DFT results

Q: What does r²SCAN+D4 give for LaAlGeI₂ (R3m, rhombohedral)?
A: The theoretical band gap E_g of an isolated single layer is 1.20 eV.

Q: What does r²SCAN+rVV10 give for 3R-Lu₂CCl₂?
A: The theoretical band gap E_g of an isolated single layer is 1.19 eV.

Task: estimate the r²SCAN+D4 result for Zr₃Te₄Cl₄ (P3m1, trigonal).
Answer: theoretical band gap E_g of an isolated single layer 0.71 eV

Task: estimate the vdW-DF3-opt2 result for WO₂Br₂ (Cc, monoclinic).
Answer: theoretical band gap E_g of an isolated single layer 0.86 eV